DFT results

Task: estimate the r²SCAN result for the (100) surface of Cu2HgSnSeS3 (space group Cm).
Answer: specific surface energy 0.42 J m-2

Q: What does PBE0 give for La3YO6 (space group R-3)?
A: The ion-clamped dielectric constant is 3.69, the frequency of the softest optical mode at the Brillouin-zone center is 77 1/cm and the highest zone-centre vibrational frequency including the LO shift is 574 1/cm.

Task: estimate the r²SCAN result for monoclinic Li2Cd2O3 (space group C2/m, no. 12).
Answer: density ρ 5.77 g/cm^3, energy relative to the most stable decomposition products 55 meV atom⁻¹ and cohesion energy 3.49 eV atom⁻¹

Q: What does r2SCAN+rVV10 give for orthorhombic BiIn2Te3 (space group Immm, no. 71)?
A: The average volume per atom is 31.6 Å3/atom.

Task: estimate the r2SCAN+DMFT at 600 K with no U on the anions, paramagnetic, at long wavelengths result for NaMnAs (space group P4/nmm) (double counting: following, bands: r2scan, kelvin: 600, wavelength: 5000).
Answer: DMFT refractive index n in the long-wavelength limit 2.92

Task: estimate the HSE result for rhombohedral MgCdO2 (space group R-3m, no. 166).
Answer: valence band complexity factor Nv*K* from HSE06 21.2, mh* in the lightest direction (HSE06) 0.72 mₑ, largest eigenvalue of the HSE06 hole effective mass tensor 1.97 mₑ, minimum vertical separation between the two highest valence bands near the VBM (HSE06) 0.00 eV, assured hole Fermi surface complexity factor (HSE06) 5.3 and assured hole density-of-states effective mass (HSE06) 4.93 mₑ

Task: estimate the r²SCAN result for tetragonal Zr4Co4Ge7 (space group I4/mmm, no. 139).
Answer: B0 152 GPa

Q: What does GGA-PBEsol give for orthorhombic MgVO3 (space group Cmcm, no. 63) (temperature: 300) (remark: without scattering by spins)?
A: The κL in the highest-conductivity direction (BTE, PBEsol, 300 K) is 11.77 W/m-K, the κl,avg (300 K, isotopically pure, BTE, PBEsol) is 10.68 W/m-K, the phonon thermal conductivity in the a direction at room temperature from the BTE with PBEsol force constants is 11.77 W/m-K, the PBEsol phonon thermal conductivity in the b direction at room temperature from Boltzmann transport theory is 9.09 W/m-K and the phonon contribution to the thermal conductivity along c at room temperature (Peierls–Boltzmann equation, GGA-PBEsol) is 11.01 W/m-K.

Task: estimate the HSE06, of the electrons alone, at long wavelengths result for rhombohedral BaAl2O(BO3)2 (space group R32, no. 155).
Answer: Δn 0.072 and refractive index n 1.531

Task: estimate the r²SCAN result for B2 ScMg.
Answer: modulus of rigidity (G) 32 GPa and modulus of elasticity 79 GPa

Task: estimate the r2SCAN+rVV10 result for cubic Y4SbTe3 (space group Pm-3m, no. 221).
Answer: heat of formation -1.54 eV atom⁻¹

Q: What does r²SCAN give for rhombohedral TiWC2 (space group R-3m, no. 166)?
A: The B0 is 324 GPa.

Q: What does r2SCAN, from the elastic constants give for hexagonal calcium monophosphide (space group P-62m, no. 189)?
A: The polycrystalline longitudinal sound velocity is 6.55 km s⁻¹, the polycrystalline transverse sound velocity is 3.86 km s⁻¹ and the elastic Debye temperature is 440 K.

Q: What does HSE give for AgCu2PS4 (space group I-4)?
A: The theoretical lowest direct bandgap is 2.18 eV.

Task: estimate the Boltzmann equation in r2SCAN result for orthorhombic SrSc2S4 (space group Pnma, no. 62).
Answer: fractional contribution of intermode tunnelling to κph at room temperature from the phonon Boltzmann equation in r2SCAN 8.67 %, max-to-min anisotropy ratio of the phonon thermal conductivity at room temperature from r²SCAN BTE calculations 2.18, minimum principal component of κph(300 K) from the BTE at the r²SCAN level 2.71 W/m-K, r2SCAN BTE mode-averaged phonon linewidth normalized by frequency at room temperature 1.40 % and κl,avg at room temperature (r²SCAN) 3.8 W/m-K

Q: What does r2SCAN+U give for monoclinic Cu2CoSiO5 (space group P21, no. 4)?
A: The strongest IR peak position is 912 1/cm, the IR intensity of the strongest mode is 614 km/mol per formula unit, the volume-normalised total infrared band strength is 57.82 km/mol per Å³, the strongest IR peak intensity normalized to the sum of all IR intensities is 11 % and the maximum zone-center phonon frequency without the nonanalytic correction is 1005 1/cm.

Task: estimate the r²SCAN result for orthorhombic V6Cr5Al (space group Immm, no. 71).
Answer: magnetization M 0.09 μ_B/atom

Measurements on BiAsO4 (phase not stated) find a formation enthalpy of -795.21 kJ/mol (298.15 K).
Task: estimate the r2SCAN+rVV10 result for monoclinic bismuth arsenate (space group P21/c, no. 14).
Answer: heat of formation -1.49 eV atom⁻¹

Q: What does r2SCAN, harmonic give for orthorhombic Cu2Te3 (space group Pmma, no. 51) (element: Cu)?
A: The RMS displacement of Cu along one axis at 298 K (r2SCAN) is 0.148 Å.

Q: What does MPB, on r2SCAN with the gap of HSE06 give for CaGeN2 (space group I-42d)?
A: The shortest wavelength with anomalous dispersion in a waveguide is 587 nm.

Q: What does anisotropic Eliashberg theory in r2SCAN give for orthorhombic Zr2ZnIn3 (space group Cmmm, no. 65)?
A: The anisotropic Eliashberg Tc (r2SCAN, with any spin-orbit correction) is 0.0 K.

Task: estimate the HSE result for monoclinic Mg2Ge3O8 (space group C2/m, no. 12).
Answer: theoretical lowest direct bandgap 5.66 eV, theoretical band gap with SOC 5.37 eV, density ρ 4.88 g/cm^3 and energy relative to the most stable decomposition products 31 meV atom⁻¹

Q: What does r2SCAN+rVV10 give for perovskite barium hafnium sulfide (temperature: 100)?
A: The max. principal κL (100 K, BTE, r2SCAN) is 5.75 W/m-K, the isotropic average of the lattice thermal conductivity tensor at 100 K without isotopic disorder (phonon Boltzmann equation, r2SCAN meta-GGA) is 5.53 W/m-K, the four-phonon contribution to the total scattering rate of heat-carrying phonons at 100 K (BTE, r2SCAN) is 3.4 %, the r2SCAN BTE mean free path Λ50 at 50% thermal conductivity accumulation at 100 K is 37.6 nm, the r2SCAN phonon thermal conductivity in the a direction at 100 K from Boltzmann transport theory is 5.75 W/m-K and the lattice contribution to the thermal conductivity along b at 100 K (Boltzmann transport, r2SCAN meta-GGA) is 5.69 W/m-K.

Task: estimate the r²SCAN result for orthorhombic Nd2Mg (space group Cmcm, no. 63) (remark: 4f moments left out; the magnetic order is undecided).
Answer: largest atom-resolved magnetic moment 0.05 Bohr magnetons, saturation magnetic polarisation Js 0.02 T and absolute value of the spin polarization at EF 0.00 %

As measured, Cu2MgSiS4 (Pmn21) has a band gap of 3.2 eV (orthorhombic).
Task: estimate the an optimally tuned hybrid with spin-orbit coupling result for wurtz-stannite Cu2MgSiS4.
Answer: theoretical VBM–CBM gap 3.44 eV

Q: What does r2SCAN, quasi-harmonic to first order give for orthorhombic YNi2Ga5 (space group Immm, no. 71)?
A: The mean linear thermal expansion coefficient at room temperature from r2SCAN is 14.48 10⁻⁶/K, the average linear thermal expansion coefficient from 300 to 1000 K calculated with r2SCAN is 15.1 10⁻⁶/K, the Grüneisen γ (300 K, r²SCAN) is 1.84 and the (∂P/∂T)_V at room temperature (r2SCAN) is 4.55 MPa/K.

Q: What does r²SCAN give for orthorhombic Y2Co3Ga9 (space group Cmcm, no. 63)?
A: The average volume per atom is 15.4 Å3/atom.

Task: estimate the PBEsol, with HSE06's band energies result for orthorhombic dysprosium aluminate.
Answer: relative contribution of acoustic phonons to the resistivity for conduction electrons, to the nearest 5 per cent 5 %, electron momentum scattering time 6 fs, mobility of electrons along the most favourable axis, calculated with full matrix elements 11 cm²/Vs, thermopower magnitude at an electron density of 10¹⁸ cm⁻³ from the same model 560 uV/K, electron density-of-states effective mass (HSE06) 2.87 mₑ and percentage of hole resistivity due to acoustic phonon scattering (rounded to the nearest 5%) 10 %

Task: estimate the r2SCANh result for monoclinic Sr2Ti6O11N2 (space group C2/m, no. 12).
Answer: average volume per atom 12.3 Å3/atom

Q: What does r²SCAN give for the (010) surface of monoclinic Hf2ZrO (space group Cc, no. 9)?
A: The specific surface energy is 2.00 J m-2.

Q: What does r2SCANh give for tetragonal CuIn3Sb2Te2 (space group P-4m2, no. 115)?
A: The magnetization M is 0.00 μ_B/atom.

Q: What does HSE06 with spin-orbit coupling where it matters, averaged at 300 K give for Dy2GeI2 (space group R-3m) (remark: without spin-orbit coupling)?
A: The average hole effective mass (HSE06) is 0.72 mₑ.